{"formula": "the (22-45) twin boundary in WC-type TaN", "xc": "PBEsol + Landauer transport", "remark": "the same calculation in r2SCAN missed its lab check on pure metals' clean boundaries; a lower structure may exist; sensitive to the cell, as the crystal has few channels; its magnetic state is unsure", "Sharvin-corrected specific resistance [fΩ m²]": 60.5, "average probability of electron reflection [%]": 69.7, "areal Landauer conductance [×10¹⁵ S/m²]": 0.01152}
{"formula": "the (10-15) twin boundary in WC-type WC", "xc": "PBEsol + SOC + Landauer transport", "remark": "the same calculation in r2SCAN missed its lab check on pure metals' clean boundaries; a lower structure may exist", "Sharvin-corrected specific resistance [fΩ m²]": 13.2, "average probability of electron reflection [%]": 75.9, "areal Landauer conductance [×10¹⁵ S/m²]": 0.05744}